Within PBEsol ΔSCF on r2SCAN+rVV10 geometries, a surface Ga atom (bonded to 4 O, and to N of the adsorbate; 2.0 Å below the adsorbate-free surface's top heavy atom) beside intact adsorbed Hf(NMe2)4 on bare amorphous InGaZnO4 (coverage 0.86 per nm²) (remark: its lab check passed, but had no case like this; one small patch, and a learned potential made the glass; partly dissociated, with a bond stretched by over 18%; its calibration, in a metal, may not carry over) is found to have a core-level Ga 2p3/2 binding energy (from the vacuum level of the adsorbate-free surface, calibrated to one measured line) of 1122.80 eV.
Within HSE06 ΔSCF on r2SCAN+rVV10 geometries, the (0001) face of GaN with three quarters of its outermost gallium atoms bound to NH$_{2}$ and the remainder to NH$_{3}$ (remark: its lab check passed, but had no case like this; the slab has an unscreened polarization field; its calibration, in a metal, may not carry over) is found to have a core-level Ga 2p3/2 binding energy (interior line, about 6 Å deep, from the vacuum level, calibrated to one measured line) of 1121.00 eV.